Computed values

We ran r²SCAN ΔSCF on r²SCAN+rVV10 geometries on a surface Zr atom (bonded to 5 O; 0.9 Å below the surface's top heavy atom; one of 4 alike) of bare m-ZrO2(001) surface (remark: its lab check passed, but had no case like this; the surface is metastable, as it has a lower form; less sure for a transition metal in a compound) and found that its Zr 3d5/2 binding energy shift relative to the substrate peak is -0.03 eV, its initial-state Zr 3d5/2 chemical shift referenced to the substrate signal is -0.22 eV and its final-state relaxation term in BE(Zr 3d5/2) − BE(substrate Zr 3d5/2) is 0.19 eV.
When a Zr atom (in C12H33N4Zr; bonded to 4 N, and to O of the surface) of reacted Zr(NEtMe)4 (turned into C12H33N4Zr (with H from the slab, on O)) on OH-terminated α-quartz SiO2(0001) with 9.7 OH nm⁻² as geminal silanols (adsorbed at a surface density of 0.70 × 10¹⁴ per cm²) is calculated with r²SCAN ΔSCF on r²SCAN+rVV10 geometries (remark: not checked against measurements; other products may be lower; less sure for a transition metal in a compound), the core-level Zr 3d5/2 binding-energy shift (relative to Zr bonded to 4 N in gaseous Zr(NEtMe)4) is 0.56 eV, the initial-state part of the Zr 3d5/2 shift (relative to Zr bonded to 4 N in gaseous Zr(NEtMe)4) is 1.15 eV and the final-state (screening) part of the Zr 3d5/2 shift (relative to Zr bonded to 4 N in gaseous Zr(NEtMe)4) is -0.59 eV.